Relaxed structures from a DFT study of these cases:
- a Ga vacancy with added 2 H near the interface of Al2O3 on As-terminated In0.5Ga0.5As(001)
- a Ga vacancy near the interface of Al2O3 on As-terminated In0.5Ga0.5As(001)

They can include metastable forms and reference structures, such as a clean host or a free molecule. Learned potentials proposed many of the starting structures, and made any amorphous part.

A periodic cell (Al58As56Ga23H6In24O81, charge +2, net moment 1 μB), relaxed in r2SCAN:
248
Lattice="11.849 0 0 0 11.7451 0 -0.5169 -0.4714 31.2563" pbc="T T T"
As 0.93 0.739 0.249
As 7.947 2.059 0.236
As 4.137 4.696 0.204
As 8.161 7.72 0.272
As 10.666 4.864 0.403
H 5.226 5.744 0.376
As 0.683 6.53 0.454
As 9.612 9.709 0.626
As 4.009 9.944 0.653
In 11.815 2.792 1.561
Ga 8.549 0.023 1.736
In 5.762 2.985 1.67
In 5.992 8.639 1.692
Ga 2.637 11.68 1.748
Ga 2.601 5.701 1.856
Ga 9.054 5.956 1.892
In 11.697 8.626 1.863
As 4.169 1.409 3.086
As 10.103 1.419 3.094
As 7.42 4.451 3.107
As 4.141 7.241 3.107
As 1.43 4.147 3.303
As 1.435 10.137 3.269
As 7.339 10.224 3.274
As 10.179 7.326 3.531
Ga 8.724 2.866 4.578
In 5.754 5.798 4.644
In 11.63 11.668 4.636
In 5.701 -0.041 4.67
Ga 2.885 2.815 4.709
Ga 2.841 8.688 4.68
In 11.758 5.686 4.789
Ga 8.727 8.805 4.809
As 1.452 1.348 6.103
As 7.368 1.41 6.089
As 10.061 4.261 6.149
As 4.167 10.179 6.132
As 4.216 4.306 6.156
As 1.494 7.232 6.17
As 7.324 7.278 6.152
As 10.11 10.244 6.216
Ga 2.792 -0.113 7.575
Ga 8.72 -0.034 7.614
In 5.811 2.847 7.63
In 11.704 2.811 7.6
Ga 2.834 5.765 7.616
Ga 8.717 5.785 7.581
In 5.765 8.747 7.649
In 11.715 8.709 7.63
As 4.184 1.327 9.028
As 10.093 1.383 9.089
As 1.443 4.309 9.058
As 7.387 4.344 9.085
As 4.16 7.249 9.074
As 10.079 7.246 9.072
As 1.429 10.227 9.076
As 7.381 10.227 9.086
Ga 2.787 2.768 10.452
Ga 8.764 2.881 10.538
In 5.783 5.826 10.532
Ga 2.799 8.737 10.499
In -0.17 -0.076 10.581
In 5.785 -0.076 10.577
In 11.662 5.736 10.555
Ga 8.736 8.747 10.559
As 4.316 4.107 11.867
As 1.331 7.366 11.901
As 7.39 1.444 12.009
As 1.401 1.453 12.009
As 7.339 7.287 12.02
As 4.197 10.133 11.975
As 10.117 4.255 12.072
As 10.11 10.196 12.06
H 3.35 4.93 12.684
Ga 2.802 -0.093 13.299
Ga 8.689 5.761 13.406
Ga 8.772 0.025 13.475
In 5.838 2.818 13.624
In -0.182 8.679 13.582
In 5.785 8.746 13.568
In -0.065 2.928 13.676
H 3.077 6.73 13.993
As 4.12 1.263 14.845
As 9.992 7.136 14.928
As 1.456 10.31 14.851
As 7.434 10.321 14.901
As 4.054 7.295 15.001
As 10.11 1.435 15.08
As 1.509 4.443 15.093
As 7.329 4.47 15.056
Ga 2.742 2.717 16.308
Ga 8.764 8.783 16.321
In 5.657 -0.177 16.404
Ga 2.812 8.926 16.374
Ga 8.7 2.979 16.493
In 11.564 5.714 16.517
In 11.569 11.477 16.498
In 5.477 5.697 16.575
As 0.724 7.974 17.528
As 6.547 7.966 17.513
H 8.445 0.366 17.737
As 1.749 0.913 17.7
As 4.547 3.51 17.739
As 7.33 1.397 17.774
As 10.613 9.475 17.944
As 4.688 9.628 17.924
As 9.98 4.494 18.271
H 1.063 7.762 18.99
Al 3.001 3.937 19.442
O 9.564 -0.269 19.757
O 1.391 4.633 19.764
O 6.856 5.87 19.823
Al -0.176 3.71 19.88
Al 6.897 7.81 19.921
O 0 1.914 19.988
Al 8.612 5.679 19.983
Al 1.593 1.026 20.136
Al 7.442 1.724 20.212
O 6.917 9.576 20.197
O 4.436 0.31 20.299
O 8.756 7.455 20.398
Al 10.383 1.014 20.509
O 9.121 2.301 20.531
Al 8.29 10.643 20.537
O 2.744 2.454 20.589
O 3.801 5.132 20.574
Al 5.565 10.773 20.583
O 6.051 2.757 20.716
Al 4.468 1.91 20.802
O 7.062 0.138 20.927
Al 5.454 5.718 20.884
Al 2.107 5.812 21.055
O 5.43 7.484 21.094
O 1.174 -0.184 21.284
O 2.609 7.486 21.427
O 11.132 3.826 21.605
O 8.72 4.927 21.61
O 0.362 6.36 21.614
Al 9.829 8.213 21.662
O -0.321 8.862 21.859
O 9.109 9.838 21.885
Al 9.317 3.294 22.023
Al 4.119 8.283 22.026
O 4.703 10.003 22.011
O 10.51 0.698 22.282
O 6.218 5.098 22.41
Al 1.059 7.814 22.42
Al 0.649 10.362 22.386
O 4.371 2.621 22.516
Al 6.151 3.3 22.469
O 1.964 4.739 22.521
O 7.767 2.515 22.634
Al 0.158 4.962 22.642
Al 2.702 3.201 22.833
Al 7.906 5.87 22.926
O 9.276 7.127 22.989
O 1.915 9.352 23.067
Al 9.731 10.803 23.228
O 1.231 2.38 23.332
Al 11.395 1.812 23.351
Al 4.777 10.933 23.578
O 5.876 0.707 23.742
O 10.073 2.957 23.682
O 4.086 7.678 23.732
O 11.408 10.696 23.831
O 8.46 -0.016 24
Al 7.462 1.439 24.006
O 3.521 0.47 24.131
O 1.213 7.25 24.125
O 7.082 7.032 24.227
O 6.093 3.113 24.317
O 11.424 5.125 24.331
Al 4.627 1.89 24.448
O 8.293 4.818 24.386
O 6.119 9.966 24.369
O 9.051 9.405 24.536
O 3.214 3.267 24.647
Al 8.802 7.683 24.623
Al 2.566 8.518 24.593
Al 5.39 7.152 24.787
Al 9.934 4.257 24.903
O 3.752 9.922 24.867
O -0.064 1.367 25.039
Al 7.702 10.412 24.956
Al 6.666 4.585 25.114
Al 1.497 2.347 25.237
O 5.112 5.448 25.28
Al 0.807 6.012 25.349
Al -0.143 -0.331 25.412
Al 3.006 -0.344 25.684
O 7.893 1.622 25.8
Al 3.606 4.584 25.827
O 2.476 5.864 25.96
O 9.565 6.922 25.957
Al 5.309 9.811 25.993
O 1.34 10.698 25.967
O 0.968 3.664 26.248
O 2.442 1.26 26.295
O 4.932 1.915 26.27
O 5.327 8.052 26.325
O 9.849 3.413 26.449
O 2.226 8.395 26.368
O 10.301 -0.021 26.49
Al 9.526 1.618 26.591
O 7.096 10.232 26.596
Al 6.552 2.277 26.758
O 6.81 4.041 26.758
O 0.29 6.641 26.945
O 4.401 11.064 26.894
Al 10.579 7.501 27.238
O 11.142 9.194 27.283
Al 1.127 9.51 27.376
Al 3.495 1.99 27.539
O 3.513 3.807 27.459
Al 2.147 6.923 27.498
Al 1.093 3.615 27.989
Al 5.212 7.565 28.05
Al 10.606 10.768 27.997
Al 9.685 3.661 28.291
O 3.837 6.479 28.267
Al 7.67 9.981 28.26
O 9.375 1.884 28.368
O 6.89 1.968 28.425
Al 6.753 4.786 28.355
O 6.589 6.523 28.436
O 8.371 8.424 28.374
O 0.44 11.077 28.412
O 1.839 2.089 28.623
O 11.341 4.066 28.686
O 1.687 5.244 28.706
O 1.76 8.383 28.723
O 9.035 11.068 28.733
Al 4.743 11.183 28.653
O 8.459 4.858 28.771
O 10.313 6.721 28.83
O 4.692 9.092 28.801
O 4.436 1.29 28.916
Al 3.62 4.838 28.979
O 6.53 11.129 29.027
Al 8.424 6.812 29.072
Al 8.001 0.767 29.202
O 5.419 4.043 29.227
O 2.951 10.984 29.177
Al -0.094 5.709 29.305
Al 1.537 0.423 29.351
Al 3.059 9.228 29.572
Al 5.666 2.302 29.697
H 9.506 9.415 30.447

A periodic cell (Al58As56Ga23H6In24O81, charge +3), relaxed in r2SCAN:
248
Lattice="11.849 0 0 0 11.7451 0 -0.5169 -0.4714 31.2563" pbc="T T T"
As 7.947 2.067 0.213
As 4.137 4.746 0.199
As 0.608 6.57 0.228
As 8.288 7.813 0.207
As 0.924 0.727 0.295
As 10.632 4.873 0.33
H 5.222 5.8 0.36
As 9.714 9.815 0.614
As 3.737 9.535 0.943
In 6.206 8.915 1.429
In -0.014 2.862 1.55
In 5.717 3.022 1.627
Ga 8.588 0.115 1.749
Ga 2.47 5.821 1.673
In 11.756 8.626 1.803
Ga 9.101 5.997 1.865
Ga 2.566 11.659 1.866
As 3.874 7.654 2.674
As 7.394 4.532 3.021
As 4.144 1.456 3.066
As 10.082 1.566 3.095
As 1.432 4.29 3.244
As 7.357 10.338 3.264
As 1.258 10.251 3.358
As 10.182 7.405 3.494
Ga 2.867 2.936 4.646
Ga 8.692 2.99 4.595
In 5.683 0.05 4.671
In 11.542 0.12 4.718
In 5.908 5.886 4.686
Ga 2.728 8.822 4.662
In 11.749 5.776 4.78
Ga 8.76 8.918 4.776
As 1.439 1.528 6.103
As 7.332 1.526 6.081
As 4.175 4.492 6.074
As 4.117 10.281 6.102
As 10.037 4.387 6.152
As 1.463 7.333 6.17
As 7.333 7.464 6.17
As 10.064 10.365 6.242
Ga 2.762 0.024 7.556
Ga 8.671 0.089 7.641
In 5.779 3.007 7.596
In 11.696 2.981 7.642
Ga 2.816 5.907 7.646
Ga 8.719 5.918 7.606
In 11.693 8.835 7.639
In 5.694 8.884 7.671
As 4.143 1.486 8.999
As 10.085 1.508 9.081
As 1.416 4.488 9.12
As 7.358 4.48 9.07
As 4.102 7.401 9.116
As 10.071 7.374 9.095
As 1.413 10.365 9.058
As 7.311 10.366 9.105
Ga 2.762 2.901 10.48
Ga 8.761 3.014 10.515
In 5.747 5.957 10.528
Ga 8.688 8.87 10.544
In -0.165 0.058 10.577
In 5.697 0.066 10.595
Ga 2.651 8.851 10.565
In -0.145 6.003 10.674
As 4.318 4.226 11.875
As 7.368 1.572 11.959
As 10.118 4.387 12.045
As 7.319 7.398 12.022
As 4.128 10.245 12.009
As 10.059 10.362 12.036
As 1.409 1.542 12.052
As 1.542 7.378 12.159
H 3.368 5.056 12.699
Ga 2.886 0.088 13.4
Ga 8.684 0.133 13.44
Ga 8.685 5.863 13.397
In 11.512 8.666 13.378
In 5.914 2.995 13.583
In 5.753 8.855 13.566
In -0.083 3.045 13.662
H 3.008 6.922 14.059
As 4.263 1.441 14.826
As 7.426 10.385 14.906
As 10.014 1.556 15
As 1.523 4.546 15.043
As 9.995 7.205 14.953
As 4.043 7.431 15.043
As 7.348 4.609 15.071
As 1.724 10.779 15.387
Ga 2.727 2.78 16.214
Ga 8.722 8.809 16.333
In 5.676 -0.096 16.414
Ga 8.681 3.078 16.491
In -0.252 5.762 16.521
In 5.423 5.766 16.54
In 11.164 -0.18 16.578
Ga 2.9 8.994 16.561
As 1.66 0.761 17.322
As 6.572 7.973 17.544
As 0.729 8.025 17.566
H 8.475 0.45 17.711
As 4.546 3.557 17.665
As 7.347 1.469 17.771
As 10.558 9.45 17.995
As 4.811 9.692 18.011
As 10.035 4.484 18.271
H 0.998 7.78 19.038
Al 3.016 3.894 19.386
O 9.555 11.433 19.744
O 1.406 4.57 19.778
O 6.876 5.8 19.83
Al 1.616 0.855 19.919
O 0.04 1.816 19.866
Al -0.138 3.619 19.879
Al 6.92 7.731 19.944
Al 8.637 5.609 19.983
Al 7.445 1.67 20.216
O 4.407 0.196 20.342
O 2.764 2.289 20.257
O 6.948 9.478 20.269
O 8.781 7.38 20.388
Al 10.418 0.956 20.475
O 9.141 2.238 20.526
Al 8.295 10.583 20.536
O 3.805 5.036 20.585
Al 5.556 10.665 20.554
O 6.014 2.663 20.708
Al 4.42 1.815 20.768
O 7.055 0.07 20.882
Al 5.458 5.634 20.873
O 1.17 -0.311 21.122
Al 2.114 5.721 21.073
O 5.425 7.395 21.098
O 2.603 7.393 21.451
O 11.187 3.687 21.628
O 8.753 4.854 21.614
Al 9.843 8.143 21.644
O 0.355 6.264 21.656
O -0.302 8.777 21.821
O 9.148 9.78 21.867
Al 9.325 3.214 22.021
Al 4.117 8.194 22.038
O 4.705 9.906 22.018
O 10.558 0.653 22.254
Al 0.673 10.286 22.304
Al 6.112 3.212 22.448
O 6.223 5.012 22.404
Al 1.05 7.734 22.435
O 4.289 2.561 22.466
O 7.753 2.453 22.611
O 1.981 4.687 22.566
Al 0.168 4.868 22.684
Al 7.904 5.788 22.921
Al 2.721 3.197 22.987
O 9.265 7.061 22.969
O 1.926 9.288 23.047
Al 9.764 10.752 23.194
Al 11.415 1.778 23.332
O 1.258 2.333 23.379
Al 4.774 10.856 23.562
O 5.878 0.642 23.708
O 10.068 2.896 23.692
O 4.07 7.604 23.758
O 11.436 10.612 23.781
O 8.476 -0.085 23.961
Al 7.473 1.364 23.974
O 3.529 0.383 24.162
O 7.08 6.967 24.236
O 1.147 7.244 24.178
O 6.053 3.042 24.297
O 8.274 4.747 24.395
O 11.434 5.05 24.384
O 6.117 9.907 24.374
Al 4.639 1.789 24.476
O 9.065 9.343 24.531
Al 8.813 7.62 24.596
Al 2.549 8.468 24.6
O 3.25 3.183 24.719
Al 5.389 7.098 24.806
Al 9.918 4.194 24.916
O 3.759 9.843 24.887
Al 7.713 10.35 24.925
O -0.062 1.26 25.007
Al 6.633 4.51 25.099
Al 1.484 2.218 25.291
O 5.088 5.395 25.301
Al 0.711 6.047 25.428
Al -0.131 11.305 25.376
Al 3.01 11.299 25.713
O 7.923 1.553 25.767
Al 3.583 4.531 25.869
O 9.655 6.876 25.894
O 2.387 5.76 25.984
Al 5.32 9.752 26.002
O 1.341 10.586 25.966
O 2.456 1.143 26.337
O 4.969 1.754 26.279
O 0.966 3.482 26.337
O 5.347 8 26.359
O 2.22 8.286 26.386
O 10.355 -0.078 26.505
O 9.842 3.352 26.459
Al 9.555 1.555 26.579
O 7.119 10.196 26.577
Al 6.58 2.179 26.74
O 6.783 3.953 26.745
O 4.357 10.903 26.987
O 0.244 6.561 27.146
Al 10.336 7.601 27.323
O 11.17 9.17 27.33
Al 1.156 9.412 27.407
O 3.579 3.696 27.46
Al 2.196 6.834 27.525
Al 3.538 1.879 27.553
Al 10.702 10.768 28.028
Al 1.109 3.473 28.06
Al 5.218 7.49 28.074
O 3.878 6.366 28.235
O 8.536 8.314 28.152
Al 7.761 9.893 28.2
Al 9.7 3.59 28.306
Al 6.75 4.709 28.338
O 6.922 1.837 28.396
O 9.413 1.801 28.369
O 6.616 6.467 28.45
O 0.555 10.997 28.458
O 1.914 1.98 28.697
O 11.355 4.023 28.673
O 1.756 5.119 28.688
Al 4.776 11.039 28.736
O 9.094 10.985 28.731
O 8.446 4.771 28.754
O 10.234 6.647 28.828
O 1.82 8.294 28.758
O 4.477 1.165 28.929
O 4.709 8.952 28.941
Al 3.639 4.731 28.973
Al -0.051 5.755 28.961
O 6.589 10.965 29.046
Al 8.417 6.73 29.054
Al 8.047 0.679 29.204
O 5.45 3.942 29.233
Al 1.629 0.324 29.455
O 3.049 10.852 29.454
Al 5.712 2.199 29.669
Al 3.083 9.07 29.722
H 9.608 9.541 30.439

A periodic cell (Al58As56Ga23H6In24O81, net moment 1 μB), relaxed in r2SCAN:
248
Lattice="11.849 0 0 0 11.7451 0 -0.5169 -0.4714 31.2563" pbc="T T T"
As 0.937 0.746 0.227
As 7.947 2.071 0.237
As 4.145 4.713 0.204
As 8.126 7.747 0.257
As 10.665 4.853 0.404
H 5.253 5.739 0.384
As 0.687 6.522 0.491
As 3.482 9.37 0.642
As 9.611 9.709 0.633
In 11.818 2.772 1.564
In 5.806 8.73 1.559
Ga 2.661 11.486 1.608
Ga 8.534 0.014 1.742
In 5.734 2.955 1.688
Ga 2.637 5.732 1.895
Ga 9.02 5.954 1.863
In 11.705 8.629 1.883
As 4.12 1.323 3.016
As 10.096 1.399 3.103
As 7.403 4.431 3.113
As 4.198 7.199 3.179
As 7.268 10.189 3.206
As 1.434 4.138 3.291
As 1.408 10.148 3.306
As 10.153 7.303 3.516
In 5.677 -0.06 4.639
Ga 8.708 2.844 4.575
Ga 2.866 2.756 4.671
In 5.731 5.734 4.693
Ga 2.824 8.649 4.67
In 11.598 11.638 4.667
In 11.743 5.665 4.777
Ga 8.668 8.773 4.767
As 1.43 1.335 6.105
As 7.341 1.381 6.083
As 10.046 4.245 6.15
As 4.148 10.16 6.125
As 4.187 4.225 6.174
As 1.468 7.208 6.177
As 7.301 7.249 6.156
As 10.049 10.203 6.207
Ga 8.684 -0.066 7.614
In 11.687 2.797 7.605
Ga 2.814 5.728 7.609
Ga 8.697 5.773 7.582
In 5.741 8.726 7.647
In 11.672 8.678 7.626
Ga 2.774 11.617 7.564
In 5.79 2.795 7.655
As 4.169 1.275 9.057
As 10.07 1.357 9.084
As 1.434 4.28 9.075
As 7.37 4.32 9.087
As 4.141 7.218 9.077
As 10.043 7.217 9.086
As 1.404 10.218 9.05
As 7.353 10.2 9.101
Ga 2.781 2.734 10.467
Ga 8.747 2.853 10.544
In 11.609 5.687 10.533
In 5.779 5.809 10.548
Ga 2.799 8.77 10.463
In 5.764 -0.126 10.623
In 11.659 -0.097 10.581
Ga 8.696 8.72 10.585
As 1.237 7.426 11.814
As 4.323 4.067 11.873
As 1.39 1.421 12.02
As 7.376 1.422 12.024
As 4.195 10.072 12.024
As 10.103 4.219 12.092
As 7.295 7.28 12.064
As 10.085 10.183 12.067
H 3.385 4.888 12.72
H 2.163 6.614 12.683
Ga 2.793 -0.129 13.311
Ga 8.666 5.739 13.411
Ga 8.743 -0.014 13.478
In 5.848 2.809 13.64
In -0.209 8.708 13.597
In -0.063 2.897 13.698
In 5.631 8.562 13.721
As 4.123 1.246 14.85
As 3.765 6.995 14.831
As 9.989 7.118 14.924
As 7.398 10.25 14.87
As 1.488 10.261 14.88
As 10.111 1.395 15.09
As 1.519 4.406 15.135
As 7.313 4.479 15.083
Ga 2.909 8.771 16.295
Ga 8.764 8.775 16.322
In 5.668 -0.212 16.384
Ga 2.783 2.693 16.356
Ga 8.702 2.972 16.475
In -0.272 5.732 16.523
In 5.389 5.794 16.496
In -0.236 11.457 16.516
As 0.75 7.973 17.529
As 6.572 7.968 17.531
H 8.454 0.355 17.728
As 1.802 0.882 17.728
As 7.339 1.385 17.754
As 4.588 3.538 17.764
As 10.626 9.457 17.942
As 4.719 9.606 17.926
As 9.986 4.503 18.27
H 1.052 7.714 18.993
Al 3.016 3.959 19.434
O 9.581 -0.248 19.764
O 1.407 4.653 19.759
O 6.88 5.885 19.837
Al -0.166 3.735 19.873
Al 6.92 7.827 19.923
O 0.012 1.94 19.997
Al 8.635 5.694 19.983
Al 1.605 1.055 20.147
Al 7.464 1.738 20.178
O 6.941 9.588 20.219
O 4.449 0.349 20.296
O 8.779 7.47 20.405
Al 10.398 1.037 20.51
O 9.133 2.321 20.533
Al 8.303 10.665 20.539
Al 5.569 10.79 20.543
O 2.746 2.492 20.643
O 3.817 5.153 20.576
O 6.097 2.786 20.709
Al 4.5 1.958 20.765
O 7.072 0.161 20.906
Al 5.473 5.735 20.883
Al 2.125 5.834 21.045
O 5.449 7.499 21.095
O 1.177 -0.151 21.298
O 2.627 7.511 21.41
O 11.148 3.85 21.602
O 8.743 4.948 21.616
O 0.378 6.383 21.6
Al 9.844 8.239 21.662
O -0.307 8.887 21.853
O 9.127 9.865 21.89
Al 9.335 3.314 22.025
Al 4.139 8.309 22.009
O 4.714 10.03 21.992
O 10.519 0.723 22.286
O 6.24 5.119 22.413
Al 1.078 7.84 22.397
Al 0.656 10.387 22.388
O 4.412 2.649 22.5
Al 6.181 3.319 22.464
O 1.982 4.761 22.51
O 7.795 2.54 22.65
Al 0.18 4.986 22.634
Al 2.719 3.205 22.765
Al 7.926 5.893 22.925
O 9.292 7.155 22.992
O 1.933 9.38 23.047
Al 9.744 10.833 23.231
Al 11.416 1.84 23.343
O 1.249 2.408 23.309
Al 4.796 10.963 23.559
O 5.895 0.733 23.747
O 10.098 2.986 23.684
O 4.104 7.705 23.716
O 11.417 10.715 23.834
O 8.475 0.011 24.008
Al 7.476 1.469 24.018
O 3.537 0.503 24.11
O 1.235 7.275 24.094
O 7.096 7.056 24.226
O 6.115 3.138 24.315
O 11.441 5.156 24.321
Al 4.641 1.925 24.436
O 8.312 4.845 24.388
O 6.136 9.989 24.355
O 9.064 9.429 24.535
O 3.229 3.291 24.619
Al 8.816 7.707 24.627
Al 2.587 8.548 24.567
Al 5.4 7.175 24.78
O 3.771 9.956 24.844
Al 9.955 4.284 24.906
O -0.029 1.391 25.022
Al 7.714 10.434 24.952
Al 6.681 4.612 25.109
Al 1.529 2.379 25.214
O 5.123 5.47 25.267
Al 0.825 6.053 25.328
Al -0.124 -0.297 25.41
Al 3.026 -0.31 25.666
O 7.902 1.65 25.81
Al 3.613 4.605 25.811
O 2.489 5.889 25.942
O 1.363 10.729 25.943
O 9.578 6.947 25.959
Al 5.32 9.836 25.98
O 0.985 3.684 26.234
O 2.464 1.291 26.279
O 4.944 1.955 26.261
O 5.334 8.079 26.312
O 2.243 8.423 26.325
O 10.32 0.021 26.485
O 9.863 3.442 26.453
Al 9.532 1.65 26.605
O 7.109 10.246 26.588
Al 6.559 2.312 26.766
O 6.823 4.076 26.756
O 0.306 6.686 26.909
O 4.42 11.098 26.873
Al 10.597 7.529 27.241
O 11.154 9.229 27.263
Al 1.147 9.539 27.346
Al 3.505 2.02 27.536
O 3.519 3.84 27.451
Al 2.155 6.965 27.479
Al 1.109 3.647 27.976
Al 5.215 7.605 28.047
Al 10.627 10.8 27.992
O 3.845 6.511 28.248
Al 9.698 3.692 28.306
Al 6.764 4.831 28.35
Al 7.691 10.004 28.253
O 9.385 1.916 28.376
O 6.903 2.003 28.43
O 6.598 6.566 28.424
O 8.408 8.45 28.362
O 0.466 11.111 28.379
O 1.854 2.117 28.611
Al 4.754 11.201 28.641
O 11.359 4.091 28.683
O 1.692 5.278 28.7
O 1.779 8.426 28.666
O 9.05 11.098 28.719
O 8.471 4.896 28.764
O 10.346 6.744 28.834
O 4.708 9.143 28.78
O 4.457 1.322 28.901
Al 3.627 4.876 28.976
O 6.548 11.155 29.01
Al 8.447 6.848 29.095
Al 8.005 0.789 29.21
O 5.43 4.08 29.215
O 2.975 11.022 29.172
Al 1.554 0.446 29.347
Al -0.08 5.72 29.349
Al 3.065 9.262 29.586
Al 5.674 2.338 29.703
H 9.524 9.432 30.461

A periodic cell (Al58As56Ga23H6In24O81, charge +1), relaxed in r2SCAN:
248
Lattice="11.849 0 0 0 11.7451 0 -0.5169 -0.4714 31.2563" pbc="T T T"
As 0.943 0.744 0.227
As 7.96 2.078 0.241
As 4.149 4.715 0.198
As 8.136 7.752 0.257
As 10.676 4.857 0.4
H 5.256 5.743 0.376
As 0.698 6.523 0.486
As 3.494 9.366 0.635
As 9.623 9.713 0.626
In 5.823 8.739 1.541
In -0.014 2.777 1.553
Ga 2.676 11.483 1.594
Ga 8.547 0.02 1.732
In 5.746 2.96 1.672
Ga 2.648 5.731 1.891
Ga 9.034 5.959 1.858
In 11.719 8.633 1.867
As 4.136 1.323 2.999
As 10.113 1.405 3.092
As 7.417 4.433 3.101
As 4.215 7.202 3.165
As 7.285 10.191 3.2
As 1.45 4.137 3.291
As 1.422 10.147 3.295
As 10.169 7.312 3.506
In 5.694 -0.053 4.619
Ga 8.727 2.852 4.553
Ga 2.839 8.646 4.648
In 11.619 11.646 4.647
Ga 2.887 2.743 4.656
In 5.753 5.74 4.676
In 11.76 5.676 4.76
Ga 8.687 8.779 4.753
As 1.458 1.321 6.103
As 7.367 1.383 6.065
As 10.067 4.25 6.131
As 7.328 7.248 6.146
As 4.164 10.16 6.1
As 4.215 4.217 6.152
As 1.495 7.207 6.166
As 10.072 10.213 6.191
Ga 8.709 -0.056 7.591
In 5.831 2.804 7.629
In 11.716 2.807 7.571
Ga 2.835 5.702 7.583
Ga 8.735 5.779 7.564
In 5.749 8.722 7.608
In 11.715 8.708 7.594
Ga 2.797 11.588 7.557
As 4.199 1.276 9.028
As 4.136 7.23 9.034
As 10.101 1.373 9.059
As 1.437 4.285 9.06
As 7.407 4.33 9.078
As 10.108 7.225 9.051
As 1.442 10.202 9.08
As 7.36 10.199 9.064
Ga 2.805 2.738 10.415
Ga 8.795 2.865 10.519
In 5.749 5.803 10.473
Ga 2.673 8.593 10.502
Ga 8.771 8.747 10.485
In -0.164 -0.077 10.551
In 5.792 -0.113 10.586
In -0.098 5.835 10.56
As 4.357 4.042 11.828
As 1.452 1.419 12.018
As 7.452 1.404 12.004
As 10.159 4.292 12.031
As 7.396 7.204 11.954
As 4.131 10.07 11.967
As 10.123 10.182 12.027
As 1.59 7.089 12.059
H 3.386 4.858 12.636
In 6.14 9.053 13.237
In -0.109 8.568 13.323
Ga 2.798 -0.156 13.377
Ga 8.708 5.704 13.437
Ga 8.928 0.083 13.472
In 5.861 2.754 13.571
In 0.026 3.011 13.585
H 3.252 6.443 13.986
As 4.12 1.274 14.841
As 10.027 7.164 14.837
As 1.361 10.173 14.777
As 7.522 10.436 14.933
As 7.309 4.392 15.05
As 10.286 1.499 15.135
As 3.108 6.258 15.485
As 1.46 4.357 15.578
Ga 8.751 8.742 16.237
Ga 2.598 8.713 16.31
In 5.557 -0.246 16.399
Ga 8.685 2.897 16.483
Ga 2.803 2.409 16.607
In 5.471 5.524 16.642
In -0.121 11.485 16.593
In 11.372 5.843 16.66
As 6.499 7.872 17.396
H 8.439 0.248 17.696
As 0.548 8.047 17.666
As 4.546 9.441 17.717
As 2.095 0.427 17.838
As 7.331 1.282 17.779
As 4.625 3.333 17.927
As 10.453 9.537 17.925
As 9.892 4.465 18.302
H 0.88 7.844 19.128
Al 2.984 3.943 19.475
O 9.592 -0.198 19.748
O 1.386 4.673 19.737
O 6.828 5.916 19.805
Al 6.867 7.859 19.849
Al -0.187 3.757 19.874
O -0.005 1.972 19.953
Al 8.576 5.715 19.99
Al 1.554 1.048 20.102
O 6.904 9.65 20.09
Al 7.494 1.725 20.224
O 4.575 0.364 20.261
O 8.729 7.498 20.378
Al 10.408 1.067 20.524
O 9.143 2.351 20.538
O 3.795 5.187 20.546
Al 8.339 10.657 20.487
O 2.717 2.475 20.637
Al 4.512 1.993 20.686
O 6.137 2.787 20.708
Al 5.667 10.867 20.699
Al 5.443 5.777 20.885
O 7.165 0.156 21.014
Al 2.109 5.855 21.042
O 5.422 7.552 21.056
O 1.112 -0.119 21.298
O 2.615 7.534 21.4
O 11.13 3.883 21.592
O 8.708 4.968 21.608
O 0.374 6.393 21.6
Al 9.823 8.239 21.65
O -0.325 8.893 21.841
O 9.108 9.864 21.863
Al 9.325 3.341 22.033
Al 4.118 8.342 22.01
O 4.735 10.058 22.025
O 10.494 0.746 22.294
O 6.214 5.144 22.396
Al 1.065 7.858 22.394
Al 0.632 10.401 22.385
O 4.405 2.67 22.452
Al 6.168 3.333 22.454
O 1.979 4.758 22.487
Al 0.18 4.992 22.638
O 7.792 2.562 22.658
Al 2.709 3.194 22.75
Al 7.898 5.91 22.929
O 9.275 7.161 22.977
O 1.926 9.4 23.032
Al 9.716 10.838 23.22
O 1.227 2.426 23.312
Al 11.399 1.847 23.358
Al 4.785 10.985 23.6
O 5.882 0.752 23.739
O 10.097 3.015 23.684
O 4.097 7.724 23.707
O 11.392 10.721 23.826
O 8.463 0.021 24.013
Al 7.467 1.479 24.015
O 3.525 0.52 24.119
O 1.228 7.296 24.089
O 7.082 7.079 24.212
O 6.095 3.157 24.303
O 11.437 5.178 24.32
Al 4.632 1.942 24.438
O 8.295 4.862 24.387
O 6.128 10.015 24.378
O 9.047 9.438 24.516
O 3.225 3.295 24.606
Al 8.806 7.717 24.618
Al 2.574 8.567 24.566
Al 5.388 7.187 24.778
Al 9.946 4.311 24.911
O 3.759 9.969 24.851
O -0.042 1.393 25.028
Al 7.711 10.448 24.97
Al 6.667 4.615 25.115
Al 1.517 2.385 25.215
O 5.114 5.482 25.262
Al 0.816 6.077 25.326
Al -0.145 -0.298 25.407
Al 3.012 -0.298 25.676
O 7.891 1.663 25.807
Al 3.601 4.613 25.803
O 2.479 5.9 25.934
O 9.575 6.957 25.947
O 1.349 10.734 25.934
Al 5.316 9.844 26
O 0.979 3.69 26.233
O 2.454 1.301 26.285
O 4.939 1.964 26.26
O 5.325 8.085 26.311
O 2.234 8.431 26.323
O 10.302 0.024 26.483
O 9.852 3.455 26.451
Al 9.524 1.661 26.6
O 7.108 10.248 26.604
Al 6.552 2.317 26.774
O 6.814 4.081 26.758
O 0.297 6.7 26.908
O 4.413 11.112 26.878
Al 10.585 7.54 27.24
O 11.144 9.24 27.26
Al 1.137 9.546 27.345
O 3.513 3.85 27.444
Al 3.499 2.031 27.538
Al 2.148 6.973 27.478
Al 1.103 3.653 27.974
Al 5.211 7.61 28.046
Al 10.62 10.81 27.994
O 3.839 6.519 28.245
Al 9.693 3.699 28.305
Al 7.69 10.007 28.268
O 9.38 1.923 28.371
O 6.899 2.01 28.436
Al 6.758 4.839 28.352
O 6.595 6.575 28.426
O 8.413 8.454 28.362
O 0.461 11.121 28.374
O 1.852 2.127 28.614
Al 4.751 11.213 28.646
O 11.354 4.097 28.681
O 1.687 5.286 28.694
O 1.773 8.435 28.664
O 9.048 11.104 28.729
O 8.465 4.902 28.766
O 10.342 6.748 28.832
O 4.706 9.152 28.773
O 4.453 1.331 28.902
Al 3.621 4.883 28.97
O 6.545 11.163 29.02
Al 8.445 6.851 29.094
Al 8.003 0.796 29.212
O 5.424 4.088 29.213
O 2.972 11.029 29.175
Al 1.552 0.453 29.343
Al -0.083 5.727 29.343
Al 3.063 9.268 29.579
Al 5.667 2.348 29.705
H 9.532 9.433 30.453
